DFT results

gas-phase dissociative ionization e⁻ + OtBu → tBu⁺ + O + 2 e⁻, parent molecule: tert-butoxyl radical | ωB97M-V//ωB97X-D3(BJ) (remark: not checked against measurements) | thermodynamic energy threshold E_thr at 0 K 10.59 eV
wurtzite Al0.67Sc0.33N doped with 33.3% Ga on the cation sites, stress-free, one quasi-random Sc16Al16Ga16N48 cell | r2SCAN+rVV10 | unit-cell edge length a 3.278 angstrom | c-axis lattice constant 5.102 angstrom
gas-phase reaction Mo3F15 → 3 MoF5 | RPBE//PBE0-D3(BJ) (remark: not checked against measurements; a ground state's spin is unsure) | 298 K dissociation enthalpy 99.5 kJ/mol
CCHCHCHC adsorbed on the O-precovered (8.5 nm⁻²), Al/Ni-terminated NiAl(110) surface, 0.94 nm² cell | rev-vdW-DF2 (remark: the layer rearranges into a higher form than its reference, and a lower one may exist) | shortest C–Ni bond length between adsorbate and surface 1.91 angstrom | shortest C–Al bond length between adsorbate and surface 2.11 angstrom | d_C–C of the adsorbed species 1.40 angstrom | longest carbon-hydrogen bond length in the adsorbate 1.10 angstrom
hexagonal BN, carbon at the nitrogen position (CN), at the measured lattice, charge -1, atom: N with 3 B at 1.42 to 1.47 Å, 2.5 Å from the defect | r2SCAN ΔSCF (remark: such values missed their lab check) | N 1s core-level shift (CLS) referenced to the ideal bulk crystal -1.32 eV | initial-state contribution to the N 1s core-level shift relative to the perfect crystal -1.25 eV | screening contribution to the N 1s binding-energy shift with respect to the pristine crystal -0.07 eV
the reaction CHOH* → COH* + H* on Si-terminated Mo3Si(110) | r2SCAN+rVV10//rev-vdW-DF2 (remark: the same calculation in rev-vdW-DF2 missed its lab check) | activation energy from the adsorbed reactant 0.90 eV
free-standing (001) slab of polar orthorhombic (Pca21) ZrO2 with 6 cation layers, polar axis c, with 2 × (O added as a peroxide) on each face per 27 Å² cell, faces named by its polarization as cut | r2SCAN+rVV10 (remark: not checked against measurements; the film left that phase as it relaxed, and what it became depends on the search) | Δd_1,2/d_bulk (cation layers counted from the positive-polarization face) 4.0 % | Δd_2,3/d_bulk (cation layers counted from the positive-polarization face) 4.4 % | Δd_3,4/d_bulk (cation layers counted from the positive-polarization face) 4.2 % | Δd_4,5/d_bulk (cation layers counted from the positive-polarization face) 4.4 % | Δd_5,6/d_bulk (cation layers counted from the positive-polarization face) 4.0 %
epsilon1-Cu3Ge (space group Pmmn), with the a axis shorter than b | PBEsol (remark: not checked against measurements) | electron-phonon interaction constant lambda 0.292 | λtr (∥ a) 0.309 | λtr (∥ b) 0.308 | transport electron-phonon coupling constant λtr along c 0.316 | logarithmically averaged phonon energy ħω_log 14.9 meV